At the AM05 level, NbTa (Cmmm) shows a D(E) averaged from about 0.2 eV below to about 0.2 eV above E_F of 1.434 states/eV per atom, a Fermi velocity averaged over the Fermi surface of 5.272 10⁵ m/s, a ħω_p (directional average) of 8.621 eV and a direction-averaged ρλ of 4.223 10⁻¹⁶ Ω m². At the TPSS level, L11 CuPt (at 3 GPa) shows a D(E) averaged from about 0.2 eV below to about 0.2 eV above E_F of 0.414 states/eV per atom and a Fermi velocity averaged over the Fermi surface of 7.614 10⁵ m/s. At the DFT (PBEsol) level, Ti4C2SbAs (P-6m2) shows a D(E) averaged from about 0.2 eV below to about 0.2 eV above E_F of 0.536 states/eV per atom, a G_H of 93.68 GPa, a Hill-averaged Young's modulus of 236.4 GPa, a single-crystal elastic constant C11 of 262.9 GPa, a single-crystal elastic constant C12 of 123.9 GPa and a single-crystal elastic constant C13 of 105.1 GPa. According to mBEEF, IrY2Si (Amm2) (-1% uniaxial deformation along [001]) has a D(E) averaged from about 0.2 eV below to about 0.2 eV above E_F of 0.653 states/eV per atom and a Fermi velocity averaged over the Fermi surface of 3.305 10⁵ m/s.